{"formula": "MgVSiO4", "sg": "#63", "xc": "r2SCAN+U", "mass density [g/cm³]": 3.69, "energy above the lowest-energy combination of other phases [meV/atom]": 75}
{"formula": "Mn2VF6", "sg": "#136", "xc": "r2SCAN+U", "mass density [g/cm³]": 3.91}
{"formula": "Fe3VO6", "sg": "Ima2", "xc": "r2SCAN+U", "mass density [g/cm³]": 4.75, "energy above the lowest-energy combination of other phases [meV/atom]": 44}
{"formula": "IrSbP", "sg": "#4", "xc": "r2SCAN+rVV10", "mass density [g/cm³]": 10.35, "cohesive energy [eV atom⁻¹]": 5.20}
{"formula": "Ni2VSe4", "sg": "#12", "xc": "DFT (r2SCAN)", "mass density [g/cm³]": 6.39, "energy above the lowest-energy combination of other phases [meV/atom]": 41, "cohesive energy [eV atom⁻¹]": 3.99, "N(EF) [per eV per atom]": 0.35}
{"formula": "Na5V2F9", "sg": "#8", "xc": "r2SCAN+U", "mass density [g/cm³]": 3.00, "energy above the lowest-energy combination of other phases [meV/atom]": 56}
{"formula": "Na5Fe3Ru2O10", "sg": "#12", "xc": "DFT (r2SCAN)", "mass density [g/cm³]": 5.06, "energy above the lowest-energy combination of other phases [meV/atom]": 44, "cohesive energy [eV atom⁻¹]": 4.60, "N(EF) [per eV per atom]": 0.16}
{"formula": "Li8NdC", "sg": "#139", "xc": "r2SCAN+rVV10", "mass density [g/cm³]": 1.67, "energy above the lowest-energy combination of other phases [meV/atom]": 121, "N(EF) [per eV per atom]": 0.55}
{"formula": "ReNiAs2", "sg": "#11", "case": "no spin", "xc": "DFT (r2SCAN)", "mass density [g/cm³]": 11.10, "cohesive energy [eV atom⁻¹]": 4.59, "N(EF) [per eV per atom]": 0.368}
{"formula": "LaFe9Si4", "sg": "#140", "xc": "DFT (r2SCAN)", "mass density [g/cm³]": 6.61, "energy above the lowest-energy combination of other phases [meV/atom]": 25, "cohesive energy [eV atom⁻¹]": 4.90, "N(EF) [per eV per atom]": 0.68}
{"formula": "FeCrF6", "sg": "R-3", "xc": "r2SCAN+U", "mass density [g/cm³]": 3.82, "energy above the lowest-energy combination of other phases [meV/atom]": 3}
{"formula": "Cs2Ag3TlP2", "sg": "#166", "xc": "r2SCAN+rVV10", "mass density [g/cm³]": 6.04, "cohesive energy [eV atom⁻¹]": 2.73}
{"formula": "Sr2HgF6", "sg": "#71", "xc": "DFT (r2SCAN)", "mass density [g/cm³]": 5.82, "energy above the lowest-energy combination of other phases [meV/atom]": 7, "cohesive energy [eV atom⁻¹]": 4.39}
{"formula": "magnesium hexafluorozirconate", "sg": "#84", "xc": "r2SCAN+rVV10", "mass density [g/cm³]": 4.36, "energy above the lowest-energy combination of other phases [meV/atom]": 25, "cohesive energy [eV atom⁻¹]": 5.62}
{"formula": "SrCrTeO6", "sg": "#149", "xc": "DFT (r2SCAN)", "mass density [g/cm³]": 4.93, "energy above the lowest-energy combination of other phases [meV/atom]": 13, "cohesive energy [eV atom⁻¹]": 4.79}
{"formula": "PaO2Cl", "sg": "#63", "xc": "r2SCAN+rVV10", "mass density [g/cm³]": 8.02, "cohesive energy [eV atom⁻¹]": 6.83}